diamond cubic Si, C–Zn complex (C_i–Zn_Si), spin state with total moment 1 μB for defect charge -1 and 0 μB for defect charge -2, metastable form of the defect at charge -1 / r²SCAN (remark: the same atoms are lower as another defect; such barriers missed their lab check, and real ones can be far lower) / classical activation energy for electron capture at charge -1, from the CC diagram 0.02 eV / Marcus barrier for electron capture in charge state -1 0.02 eV / Marcus barrier for hole capture in charge state -2 1.51 eV
the reaction AlH(N(CH3)3)* → AlH* + N(CH3)3* on Al-terminated Ni2Al3(10-11) / harmonic transition-state theory on RPBE//rev-vdW-DF2 / log10(k1/s⁻¹), forward step, T = 200 °C 7.8 / log10(k1/s⁻¹), forward step, T = 300 °C 8.8 / log10(k1/s⁻¹), forward step, T = 400 °C 9.6 / log10(k_rev/s⁻¹) at 300 °C, per site at unit coverages 9.2